Crystal, Symmetry, Functional, Result
Co3Cs2S4, Ibam, DFT-r2SCAN, √⟨u_a²⟩ of Cs at 298 K 0.134 Å; rms displacement u_rms of Cs along [010] at T = 298 K 0.132 Å; r.m.s. amplitude of thermal vibration of Cs along the c-axis at T = 298 K 0.139 Å; √⟨u_a²⟩ of Co at 298 K 0.103 Å; rms displacement u_rms of Co along [010] at T = 298 K 0.106 Å; r.m.s. amplitude of thermal vibration of Co along the c-axis at T = 298 K 0.112 Å
BiCa2SbZn, Cmc2_1, r2SCAN+rVV10, √⟨u_a²⟩ of Ca at 298 K 0.108 Å; rms displacement u_rms of Ca along [010] at T = 298 K 0.116 Å; r.m.s. amplitude of thermal vibration of Ca along the c-axis at T = 298 K 0.152 Å; √⟨u_a²⟩ of Zn at 298 K 0.106 Å; rms displacement u_rms of Zn along [010] at T = 298 K 0.128 Å; r.m.s. amplitude of thermal vibration of Zn along the c-axis at T = 298 K 0.128 Å
BaV2SiO8, P-3, DFT-r2SCAN, "r.m.s. amplitude of thermal vibration of O along the c-axis at T = 298 K 0.102 Å; root mean square atomic displacement (O, ⊥ c, 298 K) 0.100 Å"
BaO2Se2SrZn2, P3m1, DFT-r2SCAN, "r.m.s. amplitude of thermal vibration of Ba along the c-axis at T = 298 K 0.116 Å; root mean square atomic displacement (Ba, ⊥ c, 298 K) 0.095 Å; r.m.s. amplitude of thermal vibration of Sr along the c-axis at T = 298 K 0.110 Å; root mean square atomic displacement (Sr, ⊥ c, 298 K) 0.091 Å; r.m.s. amplitude of thermal vibration of Zn along the c-axis at T = 298 K 0.098 Å; root mean square atomic displacement (Zn, ⊥ c, 298 K) 0.114 Å"